Calculated properties

PET-OMAD-S (machine-learned potential) run on SnSi(100) surface (Pmma), 8.6-Å-thick slab passivated with hydrogen finished: γ (relative to bulk and molecular H2) = 0.263 J m⁻²
PBEsol run on SnGe(11-20) surface (R-3m), 8.6-Å-thick slab passivated with hydrogen finished: γ (relative to bulk and molecular H2) = 0.288 J m⁻²
PET-MAD-S 1.6 (machine-learned potential) run on diamond (carbon), (110) facet, 6.3-Å-thick slab passivated with hydrogen finished: γ (relative to bulk and molecular H2) = -0.713 J m⁻²
PBE run on 4H-germanium(0001) surface, 13.3-Å-thick slab passivated with hydrogen finished: γ (relative to bulk and molecular H2) = 0.239 J m⁻²
PBEsol run on SiGe(10-10) surface (R-3m), 5.7-Å-thick slab passivated with hydrogen finished: γ (relative to bulk and molecular H2) = 0.348 J m⁻²
PBE run on Ge2Si(11-20) surface (P3m1), 7.9-Å-thick slab passivated with hydrogen (remark: doubtful: it includes the strain energy of another functional's geometry) finished: γ (relative to bulk and molecular H2) = 0.253 J m⁻²
LAK run on silicon(111) surface, 6.3-Å-thick slab passivated with hydrogen (remark: doubtful: it includes the strain energy of another functional's geometry) finished: γ (relative to bulk and molecular H2) = 0.036 J m⁻²
TPSS run on zinc-blende silicon carbide(110) surface, 13.9-Å-thick slab passivated with hydrogen (remark: doubtful: it includes the strain energy of another functional's geometry) finished: γ (relative to bulk and molecular H2) = -0.043 J m⁻²
TPSS run on Ge3Si(10-10) surface (P6_3mc), 13.7-Å-thick slab passivated with hydrogen (remark: doubtful: it includes the strain energy of another functional's geometry) finished: γ (relative to bulk and molecular H2) = 0.259 J m⁻²
rev-vdW-DF2 run on Sn2SiGe3(11-20) surface (P3m1), 6.3-Å-thick slab passivated with hydrogen (remark: doubtful: it includes the strain energy of another functional's geometry) finished: γ (relative to bulk and molecular H2) = 0.414 J m⁻²
PBE run on SnSiGe(010) surface (Cm), 6.3-Å-thick slab passivated with hydrogen finished: γ (relative to bulk and molecular H2) = 0.276 J m⁻²
LDA run on SnSi3(11-20) surface (R3m), 12.2-Å-thick slab passivated with hydrogen (remark: doubtful: it includes the strain energy of another functional's geometry) finished: γ (relative to bulk and molecular H2) = 0.059 J m⁻²
r2SCAN run on hexagonal diamond tin(0001) surface (P6_3/mmc), 3.8-Å-thick slab passivated with hydrogen finished: γ (relative to bulk and molecular H2) = 0.361 J m⁻²
r²SCAN+rVV10 run on GeSi2 (P3m1), (11-20) surface, 7.8 Å film, hydrogen-capped finished: γ (relative to bulk and molecular H2) = 0.301 J m⁻²
PW91 run on SnSi2Ge3 (Imm2), (010) surface, 18.2 Å film, hydrogen-capped (remark: doubtful: it includes the strain energy of another functional's geometry) finished: γ (relative to bulk and molecular H2) = 0.220 J m⁻²
r2SCAN run on SnGe3 (R3m), (11-20) surface, 4.2 Å film, hydrogen-capped finished: γ (relative to bulk and molecular H2) = 0.328 J m⁻²
PET-MAD-S 1.6 (machine-learned potential) run on GeSi3 (R3m), (11-20) surface, 7.8 Å film, hydrogen-capped finished: γ (relative to bulk and molecular H2) = 0.277 J m⁻²
PBEsol run on SnSiGe2(11-20) surface (R3m), 6.2-Å-thick slab passivated with hydrogen finished: γ (relative to bulk and molecular H2) = 0.268 J m⁻²
MACE-MPA-0 (machine-learned potential) run on Sn2GeSi(001) surface (C2/m), 22.5-Å-thick slab passivated with hydrogen finished: γ (relative to bulk and molecular H2) = 0.672 J m⁻²
PW91 run on Si2GeSn(11-20) surface (P3m1), 8.2-Å-thick slab passivated with hydrogen (remark: doubtful: it includes the strain energy of another functional's geometry) finished: γ (relative to bulk and molecular H2) = 0.080 J m⁻²